Compound  Space group  Functional  Result
Cu5Zn  Cmmm  r2SCAN  imaginary dielectric function ε2 (interband only) at 0.5 eV 29; imaginary dielectric function ε2 (interband only) at 0.75 eV 7.5; imaginary dielectric function ε2 (interband only) at 1 eV 3.5; imaginary dielectric function ε2 (interband only) at 1.25 eV 2.2; imaginary dielectric function ε2 (interband only) at 1.5 eV 1.8; imaginary dielectric function ε2 (interband only) at 2 eV 3.4
tetragonal Mg2ZrTi  No. 99  r2SCAN  imaginary dielectric function ε2 (interband only) at 0.5 eV 38; imaginary dielectric function ε2 (interband only) at 0.75 eV 48; imaginary dielectric function ε2 (interband only) at 1 eV 44; imaginary dielectric function ε2 (interband only) at 1.25 eV 41; imaginary dielectric function ε2 (interband only) at 1.5 eV 38; imaginary dielectric function ε2 (interband only) at 2 eV 28
monoclinic Mg8Au2In  No. 12  r2SCAN  imaginary dielectric function ε2 (interband only) at 3 eV 5.5; imaginary dielectric function ε2 (interband only) at 5 eV 1.4
orthorhombic HfTaGa  No. 69  r2SCAN  imaginary dielectric function ε2 (interband only) at 3 eV 16; imaginary dielectric function ε2 (interband only) at 5 eV 8.2
orthorhombic Ca4Ga3Sn  No. 25  r2SCAN  imaginary dielectric function ε2 (interband only) at 3 eV 10; imaginary dielectric function ε2 (interband only) at 5 eV 6.2
tetragonal HfNi2Si2  No. 139  r2SCAN  imaginary dielectric function ε2 (interband only) at 0.5 eV 43; imaginary dielectric function ε2 (interband only) at 0.75 eV 24; imaginary dielectric function ε2 (interband only) at 1 eV 16; imaginary dielectric function ε2 (interband only) at 1.25 eV 14; imaginary dielectric function ε2 (interband only) at 1.5 eV 11; imaginary dielectric function ε2 (interband only) at 2 eV 13
cubic AlTi7N8  No. 225  r2SCAN  imaginary dielectric function ε2 (interband only) at 3 eV 2.8; imaginary dielectric function ε2 (interband only) at 5 eV 5.6
tetragonal TiTaMnRu  No. 99  r2SCAN  imaginary dielectric function ε2 (interband only) at 3 eV 28; imaginary dielectric function ε2 (interband only) at 5 eV 17
orthorhombic Y4NiIr3  No. 47  r2SCAN  imaginary dielectric function ε2 (interband only) at 0.5 eV 90; imaginary dielectric function ε2 (interband only) at 0.75 eV 55; imaginary dielectric function ε2 (interband only) at 1 eV 35; imaginary dielectric function ε2 (interband only) at 1.25 eV 24; imaginary dielectric function ε2 (interband only) at 1.5 eV 17; imaginary dielectric function ε2 (interband only) at 2 eV 9.9
orthorhombic LaYIr2Al  No. 44  r2SCAN  imaginary dielectric function ε2 (interband only) at 0.5 eV 57; imaginary dielectric function ε2 (interband only) at 0.75 eV 44; imaginary dielectric function ε2 (interband only) at 1 eV 35; imaginary dielectric function ε2 (interband only) at 1.25 eV 27; imaginary dielectric function ε2 (interband only) at 1.5 eV 22; imaginary dielectric function ε2 (interband only) at 2 eV 14
orthorhombic CaPtSn  No. 62  r2SCAN  imaginary dielectric function ε2 (interband only) at 3 eV 12; imaginary dielectric function ε2 (interband only) at 5 eV 6.3
orthorhombic SrAgGa2Sn  No. 44  r2SCAN  imaginary dielectric function ε2 (interband only) at 3 eV 16; imaginary dielectric function ε2 (interband only) at 5 eV 5.1